{"compound": "wurtzite ZnO with Sc on 12.5% of the cation sites and compensating vacancies on 6.25% of the cation sites", "system": "stress-free, one quasi-random Zn39Sc6O48 cell", "method": "r²SCAN+rVV10", "effective coordination of Zn atoms": 4.0, "average length of bonds to Zn [Å]": 1.967, "effective coordination of Sc atoms": 4.1, "average length of bonds to Sc [Å]": 2.002, "effective coordination of O atoms": 3.7, "average length of bonds to O [Å]": 1.971}
{"compound": "rutile TiO2 supercell of 8 formula units with 1 Ti replaced by Zn and another 1 Zn added interstitially", "system": "stress-free P1 structure, lowest-energy arrangement identified", "method": "r²SCAN+rVV10", "remark": "not checked against measurements; functionals give different forms of the rutile cell", "Zn-site ECoN": 4.6, "largest oxygen shift from the ideal position [Å]": 0.22}
{"compound": "rock salt ZnO with Na on 4.17% of the cation sites and Ga on 4.17% of the cation sites", "system": "stress-free, one quasi-random Zn44Na2Ga2O48 cell", "method": "r²SCAN+rVV10", "effective coordination of Zn atoms": 5.9, "average length of bonds to Zn [Å]": 2.125, "effective coordination of Ga atoms": 6.0, "average length of bonds to Ga [Å]": 2.015, "effective coordination of Na atoms": 6.0, "average length of bonds to Na [Å]": 2.254}
{"compound": "periodic (001) heterostructure of alternating B1-phase MgO and ZnO layers", "system": "period: 2 + 2 cation planes, stress: zero, space group: P4/nmm", "method": "r²SCAN+rVV10", "remark": "not checked against measurements", "Zn-site ECoN": 6, "largest zinc shift from the ideal position [Å]": 0.00, "largest oxygen shift from the ideal position [Å]": 0.02}
{"compound": "rock salt ZnO with S on 2.08% of the anion sites", "system": "stress-free, Zn48O47S cell", "method": "r²SCAN+rVV10", "effective coordination of Zn atoms": 5.9, "average length of bonds to Zn [Å]": 2.133, "effective coordination of O atoms": 6.0, "average length of bonds to O [Å]": 2.131, "effective coordination of S atoms": 6.0, "average length of bonds to S [Å]": 2.296}
{"compound": "NaCl-type Zn0.67Mg0.33O with Sr substituting 4.17% of the cations", "system": "fully relaxed, single Zn30Mg16Sr2O48 SQS", "method": "r²SCAN+rVV10", "effective coordination of Zn atoms": 5.9, "average length of bonds to Zn [Å]": 2.137, "effective coordination of Mg atoms": 5.9, "average length of bonds to Mg [Å]": 2.109, "effective coordination of Sr atoms": 6.0, "average length of bonds to Sr [Å]": 2.328}
{"compound": "polar orthorhombic (Pca21) Hf0.5Zr0.5O2 with Zn on 3.12% of the cation sites and W on 3.12% of the cation sites", "system": "stress-free, one quasi-random Hf15Zr15ZnWO64 cell", "method": "r²SCAN+rVV10", "effective coordination of Zn atoms": 5.4, "average length of bonds to Zn [Å]": 2.126, "effective coordination of Hf atoms": 6.7, "average length of bonds to Hf [Å]": 2.129, "effective coordination of Zr atoms": 6.7, "average length of bonds to Zr [Å]": 2.141}
{"compound": "wz-ZnO:Na,In with 16.7% Na and 16.7% In as percentages of all cation sites", "system": "fully relaxed, single Zn32Na8In8O48 SQS", "method": "r²SCAN+rVV10", "effective coordination of Zn atoms": 3.9, "average length of bonds to Zn [Å]": 1.969, "effective coordination of Na atoms": 4.0, "average length of bonds to Na [Å]": 2.213, "effective coordination of In atoms": 4.0, "average length of bonds to In [Å]": 2.070}
{"compound": "rock salt ZnO with Se on 2.08% of the anion sites", "system": "supercell of Zn48O47Se, σ_ij = 0 for all components", "method": "r²SCAN+rVV10", "effective coordination of Zn atoms": 5.9, "average length of bonds to Zn [Å]": 2.134, "effective coordination of O atoms": 5.9, "average length of bonds to O [Å]": 2.132, "effective coordination of Se atoms": 6.0, "average length of bonds to Se [Å]": 2.351}
{"compound": "gallium-doped wurtzite Zn0.67Mg0.33O (8.33% of the cation sites) with 4.17% compensating cation vacancies", "system": "fully relaxed, single Zn26Mg16Ga4O48 SQS", "method": "r²SCAN+rVV10", "effective coordination of Zn atoms": 4.0, "average length of bonds to Zn [Å]": 1.967, "effective coordination of Mg atoms": 4.0, "average length of bonds to Mg [Å]": 1.961, "effective coordination of Ga atoms": 3.9, "average length of bonds to Ga [Å]": 1.864}